Simulation summary

Crystal  Space group  System  Method  Remark  Result
zinc-blende GaAs  F-43m  Mg on Ga's site next to S on As's site, charge 0, C3v symmetry, local vibrational mode: the 2nd highest of 2, 2-fold degenerate  DFT (r2SCAN)  -  fractional contribution of the defect's magnesium atom to the kinetic energy of the mode 0.74; proportion of the vibrational mode's kinetic energy carried by an As neighbour 2.54 Å away from the Mg of the defect (greatest share of 3 such neighbours) 0.08; proportion of the vibrational mode's kinetic energy carried by an As neighbour 2.54 Å away from the Mg of the defect (2nd greatest share of 3 such neighbours) 0.08; fraction of the mode's kinetic energy on an As atom 2.54 Å from the defect's Mg (3rd largest fraction among 3 such atoms) 0.08
α-aluminum oxide  -  $\mathrm{C_{Al}}$–$\mathrm{C_{Al}}$, charge +4, Ci symmetry, local vibrational mode: the 6th highest of 6, mostly of atoms other than the defect's C and C  DFT (r2SCAN)  -  proportion of the vibrational mode's kinetic energy carried by an O neighbour 1.32 Å away from the C of the defect (greatest share of 4 such neighbours) 0.17; proportion of the vibrational mode's kinetic energy carried by an O neighbour 1.32 Å away from the C of the defect (2nd greatest share of 4 such neighbours) 0.17; fraction of the mode's kinetic energy on an O atom 1.32 Å from the defect's C (3rd largest fraction among 4 such atoms) 0.17; weight in the mode's kinetic energy distribution (KED) of a single O at 1.32 Å from the defect C, 4th highest of 4 such atoms 0.16; KE(O)/KE(mode) for O at 1.26 Å from defect C (higher ratio of 2 such atoms) 0.14; kinetic energy distribution (KED) fraction for the more weakly contributing of 2 O atoms located 1.26 Å from the defect C 0.14
B4 zinc(II) oxide  -  $\mathrm{Li_{Zn}}$, charge -1, C3v symmetry, local vibrational mode: the highest of 2, 2-fold degenerate, in a phonon gap  DFT (r2SCAN)  -  modal KE fraction (nearby Zn, 3rd highest value of 3) 0.03
ferroelectric orthorhombic hafnia  -  $\mathrm{Si_{Hf}}$–$\mathrm{C_{O}}$, charge +2, at a 4-fold site of O, C1 symmetry, local vibrational mode: the highest of 3, shared by the defect's C and Si  DFT (r2SCAN)  the structure may be metastable in r2SCAN  fractional contribution of the defect's carbon atom to the kinetic energy of the mode 0.60; fractional contribution of the defect's silicon atom to the kinetic energy of the mode 0.18; mode kinetic energy fraction on O at 1.46 Å from the defect's C 0.10; mode kinetic energy fraction on O at 1.64 Å from the defect's Si 0.07; mode kinetic energy fraction on O at 1.56 Å from the defect's C 0.03
zinc-blende gallium(III) phosphide  F$\bar{4}$3m, no. 216  $\mathrm{H_{i}}$–$\mathrm{O_{P}}$, charge +2, Cs symmetry, local vibrational mode: the 3rd highest of 4, a bend or wag of H across its bond to O  DFT (r2SCAN)  -  fractional contribution of the defect's hydrogen atom to the kinetic energy of the mode 0.85; fractional contribution of the defect's oxygen atom to the kinetic energy of the mode 0.13; vibration angle of the defect's H atom from a ⟨100⟩ direction 7 °
4H-SiC  P63mc  B on Si's site next to B on Si's site, 4H polytype, charge -1, C1 symmetry, local vibrational mode: the 2nd highest of 5, mostly of atoms other than the defect's B and B, in a phonon gap  DFT (r2SCAN)  -  mode KE fraction on one C (1.65 Å from defect B) 0.02
bixbyite indium(III) oxide  -  $\mathrm{Mo_{In}}$–$\mathrm{Al_{In}}$, charge +3, C1 symmetry, local vibrational mode: the 2nd highest of 3 found about its light atoms, mostly of atoms other than the defect's Al, in a phonon gap  DFT (r2SCAN)  the structure may be metastable in r2SCAN; further local modes may be missing  mode kinetic energy fraction on O at 1.96 Å from the defect's Al 0.13; mode kinetic energy fraction on O at 1.86 Å from the defect's Al 0.07; fractional contribution of the defect's aluminum atom to the kinetic energy of the mode 0.07; mode KE fraction on one nearby O 0.05; mode KE fraction on one nearby Mo 0.04; mode kinetic energy fraction on O at 1.94 Å from the defect's Al 0.03
monoclinic zirconium dioxide  -  $\mathrm{La_{Zr}}$–$\mathrm{C_{O}}$, charge +3, at a 3-fold site of O, C1 symmetry, local vibrational mode: the 2nd highest of 3, an asymmetric O-C-O stretch  DFT (r2SCAN)  the structure may be metastable in r2SCAN  fractional contribution of the defect's carbon atom to the kinetic energy of the mode 0.65; KE(O)/KE(mode) for O at 1.31 Å from defect C (higher ratio of 2 such atoms) 0.18; kinetic energy distribution (KED) fraction for the more weakly contributing of 2 O atoms located 1.31 Å from the defect C 0.16
zinc-blende indium(III) phosphide  -  $\mathrm{O_{P}}$–$\mathrm{O_{P}}$, charge 0, C2v symmetry, local vibrational mode: the 2nd highest of 5, shared by the defect's O and O  DFT (r2SCAN)  -  mode kinetic energy fraction on one of the two defect O atoms 0.51; fractional contribution to the mode's kinetic energy from the defect's other oxygen atom 0.41; angle of the mode eigenvector to a ⟨111⟩ axis at one of the defect's two oxygen atoms 17 °
carbon  Fd$\bar{3}$m, no. 227  $\mathrm{B_{C}}$–$\mathrm{Al_{C}}$, charge +1, nearly C3v symmetry, local vibrational mode: the highest of 2  DFT (r2SCAN)  -  fractional contribution of the defect's boron atom to the kinetic energy of the mode 0.28; fraction of the mode's kinetic energy on a C atom 1.52 Å from the defect's B atom (largest fraction among 3 such atoms) 0.26; fraction of the mode's kinetic energy on a C atom 1.52 Å from the defect's B atom (2nd largest fraction among 3 such atoms) 0.13; fraction of the mode's kinetic energy on a C atom 1.52 Å from the defect's B atom (3rd largest fraction among 3 such atoms) 0.04; vibration angle of the defect's B atom from a ⟨110⟩ direction 18 °
β-gallium(III) oxide  -  $\mathrm{N_{O}}$–$\mathrm{C_{O}}$, charge +1, at a 3-fold site of O, C1 symmetry, local vibrational mode: the 2nd highest of 2  DFT (r2SCAN)  may lie within the host's longitudinal optical band  fractional contribution of the defect's carbon atom to the kinetic energy of the mode 0.69; fractional contribution of the defect's nitrogen atom to the kinetic energy of the mode 0.22; mode KE fraction on one Ga (1.96 Å from defect C) 0.03
diamond-cubic Ge  Fd-3m  B on Ge's site next to S on Ge's site, at the measured lattice, charge +1, C3v symmetry, local vibrational mode: the highest of 2, 2-fold degenerate  DFT (r2SCAN)  -  fractional contribution of the defect's boron atom to the kinetic energy of the mode 0.92; fraction of the mode's kinetic energy on a Ge atom 2.09 Å from the defect's B atom (largest fraction among 3 such atoms) 0.03; fraction of the mode's kinetic energy on a Ge atom 2.09 Å from the defect's B atom (2nd largest fraction among 3 such atoms) 0.03; fraction of the mode's kinetic energy on a Ge atom 2.09 Å from the defect's B atom (3rd largest fraction among 3 such atoms) 0.03
alpha-quartz germania  P3$_{1}$21, no. 152  $\mathrm{Si_{Ge}}$–$\mathrm{Al_{Ge}}$, charge -1, C1 symmetry, local vibrational mode: the highest of 11, mainly a stretch of O-Si  DFT (r2SCAN)  -  mode kinetic energy fraction on O at 1.59 Å from the defect's Si 0.65; fractional contribution of the defect's silicon atom to the kinetic energy of the mode 0.28; angle between the c axis and the displacement of the defect Si atom 37 °
zinc-blende boron arsenide  -  $\mathrm{H_{i}}$–$\mathrm{Si_{As}}$, charge 0, Cs symmetry, local vibrational mode: the 6th highest of 9, a bend or wag of H across its bonds to B and Si, in a phonon gap  DFT (r2SCAN)  -  fractional contribution of the defect's hydrogen atom to the kinetic energy of the mode 0.75; mode KE fraction on one nearby As 0.06; mode KE fraction on one B at 1.98 Å from defect Si (higher of 2 values) 0.03; fractional contribution of the defect's silicon atom to the kinetic energy of the mode 0.02; mode KE fraction on one B at 1.98 Å from defect Si (lower of 2 values) 0.02; vibration angle of the defect's H atom from a ⟨110⟩ direction 1 °
CuAu-I ordered In$_{0.5}$Ga$_{0.5}$As  P$\bar{4}$m2, no. 115  $\mathrm{H_{i}}$–$\mathrm{v_{As}}$, In and Ga in alternate (001) planes (the real alloy is mostly random), charge +2, C2v symmetry, local vibrational mode: the 3rd highest of 3, a bend or wag of H across its bonds to In and In  DFT (r2SCAN)  the structure may be metastable in r2SCAN  fractional contribution of the defect's hydrogen atom to the kinetic energy of the mode 0.99; angle between the c axis and the displacement of the defect H atom 90 °
cubic Y2O3  Ia-3  Hf on Y's site next to interstitial O, charge -2, C1 symmetry, local vibrational mode: the 3rd highest of 3, mostly of atoms other than the defect's O  DFT (r2SCAN)  may lie within the host's longitudinal optical band  fraction of the mode's kinetic energy on one O atom 2.65 Å from the defect O atom 0.21; fraction of the mode's kinetic energy on one O atom 2.72 Å from the defect O atom 0.10; fraction of the mode's kinetic energy on one O atom 2.58 Å from the defect O atom 0.06; fractional contribution of the defect's oxygen atom to the kinetic energy of the mode 0.03
wurtzite aluminum nitride  P6$_{3}$mc, no. 186  $\mathrm{Sc_{Al}}$–$\mathrm{B_{Al}}$, charge 0, C1 symmetry, local vibrational mode: the 2nd highest of 2, mostly of atoms other than the defect's B, in a phonon gap  DFT (r2SCAN)  -  mode kinetic energy fraction on N at 1.62 Å from the defect's B 0.14; mode KE fraction on one nearby N 0.12; mode kinetic energy fraction on N at 1.73 Å from the defect's B 0.10; mode kinetic energy fraction on N at 1.66 Å from the defect's B 0.05; fractional contribution of the defect's boron atom to the kinetic energy of the mode 0.05; mode kinetic energy fraction on N at 1.68 Å from the defect's B 0.03
wurtzite gallium(III) nitride  -  $\mathrm{Li_{Ga}}$–$\mathrm{In_{Ga}}$, charge -2, Cs symmetry, local vibrational mode: the 6th highest of 9, mostly of atoms other than the defect's Li, in a phonon gap  DFT (r2SCAN)  -  KE(N)/KE(mode) for N at 2.03 Å from defect Li (higher ratio of 2 such atoms) 0.27; mode kinetic energy fraction on N at 2.02 Å from the defect's Li 0.20; kinetic energy distribution (KED) fraction for the more weakly contributing of 2 N atoms located 2.03 Å from the defect Li 0.15; mode kinetic energy fraction on N at 1.99 Å from the defect's Li 0.09; fractional contribution of the defect's lithium atom to the kinetic energy of the mode 0.05
cubic scandia  -  $\mathrm{N_{O}}$, charge +4, C1 symmetry, local vibrational mode: the 2nd highest of 2, an asymmetric O-N-O stretch  DFT (r2SCAN)  -  fractional contribution of the defect's nitrogen atom to the kinetic energy of the mode 0.59; mode kinetic energy fraction on O at 1.37 Å from the defect's N 0.23; mode kinetic energy fraction on O at 1.36 Å from the defect's N 0.14; vibration angle of the defect's N atom from a ⟨110⟩ direction 7 °
zinc-blende ZnSe  -  $\mathrm{Li_{Zn}}$–$\mathrm{Al_{Zn}}$, charge 0, Cs symmetry, local vibrational mode: the 3rd highest of 6, shared by the defect's Al and Li  DFT (r2SCAN)  -  fractional contribution of the defect's aluminum atom to the kinetic energy of the mode 0.64; fractional contribution of the defect's lithium atom to the kinetic energy of the mode 0.23; mode KE fraction on one Se (2.37 Å from defect Al) 0.08; vibration angle of the defect's Al atom from a ⟨111⟩ direction 1 °
2H-molybdenum disulphide  -  $\mathrm{H_{i}}$–$\mathrm{O_{S}}$, 2H polytype, at the measured lattice, charge 0, Cs symmetry, local vibrational mode: the 4th highest of 4  DFT (r2SCAN)  may lie within the host's longitudinal optical band  fractional contribution of the defect's oxygen atom to the kinetic energy of the mode 0.63; mode KE fraction on one Mo at 2.15 Å from defect O (higher of 2 values) 0.08; mode KE fraction on one Mo at 2.15 Å from defect O (lower of 2 values) 0.08; fractional contribution of the defect's hydrogen atom to the kinetic energy of the mode 0.03; angle between the c axis and the displacement of the defect O atom 24 °
zinc-blende Si$_{0.5}$Ge$_{0.5}$  -  $\mathrm{P_{Ge}}$–$\mathrm{B_{Ge}}$, an ordered alloy, charge 0, Cs symmetry, local vibrational mode: the 5th highest of 10  DFT (r2SCAN)  -  fractional contribution of the defect's phosphorus atom to the kinetic energy of the mode 0.23; mode KE fraction on one Si (2.39 Å from defect P) 0.11; mode KE fraction on one Si at 2.36 Å from defect P (higher of 2 values) 0.11; mode KE fraction on one Si at 2.36 Å from defect P (lower of 2 values) 0.11; mode KE fraction on one Si (2.10 Å from defect B) 0.04; vibration angle of the defect's P atom from a ⟨110⟩ direction 1 °
wurtzite beryllia  -  $\mathrm{H_{i}}$–$\mathrm{F_{O}}$, charge 0, Cs symmetry, local vibrational mode: the highest of 3, an asymmetric Be-H-Be stretch  DFT (r2SCAN)  -  fractional contribution of the defect's hydrogen atom to the kinetic energy of the mode 0.97; angle between the c axis and the displacement of the defect H atom 90 °
cubic aluminum arsenide  -  $\mathrm{O_{As}}$–$\mathrm{Be_{Al}}$, charge 0, C3v symmetry, local vibrational mode: the highest of 7, 2-fold degenerate  DFT (r2SCAN)  -  fractional contribution of the defect's beryllium atom to the kinetic energy of the mode 0.92; proportion of the vibrational mode's kinetic energy carried by an As neighbour 2.22 Å away from the Be of the defect (greatest share of 3 such neighbours) 0.02; proportion of the vibrational mode's kinetic energy carried by an As neighbour 2.22 Å away from the Be of the defect (2nd greatest share of 3 such neighbours) 0.02; fraction of the mode's kinetic energy on an As atom 2.22 Å from the defect's Be (3rd largest fraction among 3 such atoms) 0.02
cubic boron nitride  -  $\mathrm{B_{i}}$, charge 0, C2v symmetry, local vibrational mode: the highest of 3, mainly a stretch of N-B  DFT (r2SCAN)  -  fractional contribution of the defect's boron atom to the kinetic energy of the mode 0.54; mode kinetic energy fraction on N at 1.27 Å from the defect's B 0.45; vibration angle of the defect's B atom from a ⟨100⟩ direction 0 °
2H-WSe2  P63/mmc  N on Se's site next to Ta on W's site, 2H polytype, at the measured lattice, charge 0, Cs symmetry, local vibrational mode: the 3rd highest of 4  DFT (r2SCAN)  -  fractional contribution of the defect's nitrogen atom to the kinetic energy of the mode 0.97; angle between the c axis and the displacement of the defect N atom 89 °
antiferrodistortive STO  -  $\mathrm{H_{i}}$–$\mathrm{Mg_{Ti}}$, charge -1, Cs symmetry, local vibrational mode: the 2nd highest of 3, a bend or wag of H across its bond to O  DFT (r2SCAN)  the perfect host has unstable modes in r2SCAN  fractional contribution of the defect's hydrogen atom to the kinetic energy of the mode 0.88; fractional contribution of the defect's magnesium atom to the kinetic energy of the mode 0.03; mode kinetic energy fraction on O at 2.07 Å from the defect's Mg 0.03; angle between the c axis and the displacement of the defect H atom 22 °
hexagonal lanthana  P$\bar{3}$m1, no. 164  $\mathrm{Sr_{La}}$–$\mathrm{Si_{La}}$, charge -2, C1 symmetry, local vibrational mode: the 2nd highest of 2, mainly a stretch of O-Si  DFT (r2SCAN)  the structure may be metastable in r2SCAN  mode kinetic energy fraction on O at 1.72 Å from the defect's Si 0.56; fractional contribution of the defect's silicon atom to the kinetic energy of the mode 0.35; angle between the c axis and the displacement of the defect Si atom 55 °